## SrPb2F6 (Immm), (001) surface, 12.4 Å film
HSE results
mean distance to the nearest neighbour: 2.450 Å
distance between the film's outermost nuclei: 10.14 Å
shortest distance between two atoms: 2.402 Å

## Te$_4$O$_6$Cl$_3$F (P1)
rev-vdW-DF2 results
volume: 18.6 Å³ per atom